Simulation summary

With DFT (r2SCAN), we obtain for Be<sub>2</sub>Th<sub>3</sub>Ge<sub>2</sub>C (space group #166) a net magnetic moment μ of 0.00 Bohr magnetons per atom.
With DFT (r2SCAN), we obtain for InPt<sub>4</sub>Sc<sub>2</sub>Lu (space group #123) an incompressibility of 145 GPa.
With r2SCAN+rVV10, we obtain for BeNaAsO<sub>4</sub> (space group #166) a calculated density of 3.23 g cm⁻³ and an E<sub>coh</sub> of 4.84 eV atom⁻¹.
Calculations on K<sub>2</sub>CsAs<sub>7</sub> (space group #2) with r2SCAN+rVV10 yield an atomic volume of 35.7 Å³ per atom.
With hybrid DFT (HSE06), we obtain for MnCoBe4 (space group P63mc) a computed bandgap of 0.00 eV.
With DFT (r2SCAN), we obtain for FeZrSi (space group #62) a calculated density of 6.29 g cm⁻³, a ΔE vs. competing phases of -41 meV per atom, an E<sub>coh</sub> of 5.71 eV atom⁻¹ and an electronic density of states at the Fermi level N(E<sub>F</sub>) of 0.251 per eV per atom.
With r2SCAN+U, we obtain for FeNiKF<sub>6</sub> (space group #74) a calculated density of 3.27 g cm⁻³ and a ΔE vs. competing phases of 36 meV per atom.
With DFT (r2SCAN), we obtain for cesium dititanate (space group #166) a net magnetic moment μ of 0.00 Bohr magnetons per atom.
Calculations on cobalt(II) fluoride (space group #136) (double counting: following, kelvin: 1200) with PBEsol+DMFT at 1200 K yield a share of the density of states projected onto magnetic ions at the poorer gap edge in dynamical mean-field theory (0 if there is no gap or a wide band sets it) of 95 %.
Calculations on rock-salt rubidium chloride with hybrid DFT (HSE06) yield a computed E<sub>g</sub> (direct) of 6.35 eV. In experiments on it, the band gap is 8.2 eV (rocksalt, 80 K, direct, Γ15(3/2)-Γ1 interband threshold, optical absorption).
With DFT (r2SCAN), we obtain for lithium perchlorate (space group #216) a net magnetic moment μ of 0.00 Bohr magnetons per atom.
Calculations on MoSrBa<sub>2</sub>O<sub>6</sub> (space group #14) with r2SCANh yield a net magnetic moment μ of 0.00 Bohr magnetons per atom.
Calculations on NiU<sub>2</sub>Si<sub>3</sub> (space group #69) with DFT (r2SCAN) (remark: the magnetic order is undecided) yield a net magnetic moment μ of 0.43 Bohr magnetons per atom.
Calculations on CoMnAs (space group #62) with DFT (r2SCAN) yield an incompressibility of 91 GPa.
Calculations on Ba$_2$PaHfO$_6$ (space group Fm-3m, #225) with DFT (PBE) yield a net magnetic moment μ of 0.10 Bohr magnetons per atom.
Calculations on Al<sub>4</sub>Pt<sub>4</sub>Ho<sub>3</sub> (space group #71) with DFT (PBE) yield an atomic volume of 19.1 Å³ per atom.
With DFT (r2SCAN), we obtain for Mn<sub>2</sub>FeGeO<sub>8</sub>H (space group #6) a magnetic energy difference ΔE = E<sub>other</sub> − E<sub>FM</sub> (lowest-energy other order) of -58 meV per magnetic atom.
Calculations on AgPbSF (space group P4bm) with r2SCAN+rVV10 yield a calculated density of 8.09 g cm⁻³, a ΔE vs. competing phases of -1 meV per atom and an E<sub>coh</sub> of 3.74 eV atom⁻¹.
With hybrid DFT (HSE06), we obtain for chromium trioxide (space group #40) a computed E<sub>g</sub> (direct) of 3.65 eV. As measured, it has a band gap of 2.0 eV.
Calculations on Ni<sub>4</sub>CaO<sub>8</sub> (space group #166) with r2SCAN+U yield a maximum atomic magnetic moment μ<sub>max</sub> of 1.68 μB, a saturation magnetisation μ_0M_s of 0.00 T and a magnetic energy difference ΔE = E<sub>other</sub> − E<sub>FM</sub> (lowest-energy other order) of -3 meV per magnetic atom.
With the RPA on formation and cohesion (on PBE's orbitals), we obtain for TcNb (space group #221) a formation energy from exact exchange plus RPA correlation (EXX+RPA) of -0.39 eV atom⁻¹ and an E<sub>coh</sub> (RPA) of 7.22 eV atom⁻¹.
Calculations on ε-zirconium dihydride with DFT (r2SCAN) yield a calculated density of 5.64 g cm⁻³, a ΔE vs. competing phases of -58 meV per atom, an E<sub>coh</sub> of 4.09 eV atom⁻¹ and an electronic density of states at the Fermi level N(E<sub>F</sub>) of 0.18 per eV per atom. Experimentally, it has a density of 5.6 g/cm³ (298 K) and a cohesive energy of 4.19 eV per atom.
Calculations on BeB2C2 (space group P-3m1) with DFT (r2SCAN) yield a net magnetic moment μ of 0.00 Bohr magnetons per atom.
Calculations on Tc<sub>2</sub>K<sub>4</sub>NCl<sub>9</sub> (space group #123) with DFT (r2SCAN) yield a ΔH<sub>f</sub> of -1.60 eV atom⁻¹.
With hybrid DFT (HSE06), we obtain for double perovskite InBa<sub>2</sub>SbO<sub>6</sub> a computed bandgap of 2.74 eV.
Calculations on InSc (space group #123) with DFT (r2SCAN) yield an incompressibility of 72 GPa.
Calculations on BaRaCs<sub>2</sub>Br<sub>6</sub> (space group #225) with G0W0 with spin-orbit coupling yield a computed bandgap of 6.76 eV.
Calculations on perovskite rubidium manganese fluoride (element: Mn) with r2SCAN+U+V (U and V by linear response) yield a maximum local magnetic moment (r2SCAN+U+V) of 4.28 μB.
With DFT (r2SCAN), we obtain for IrMg<sub>3</sub> (space group #194) an incompressibility of 83 GPa.
Calculations on columbite-type manganese tantalate with r2SCAN+U yield a net magnetic moment μ of 0.00 Bohr magnetons per atom.
Calculations on Mg<sub>8</sub>RbSe<sub>8</sub>Br (space group #38) with DD-r2SCANH with spin-orbit coupling yield a DD-r2SCANH minimum direct gap minus fundamental gap of 0.03 eV.
Calculations on CsMnS2 (space group P-1) with DFT (r2SCAN) yield a ΔH<sub>f</sub> of -1.16 eV atom⁻¹.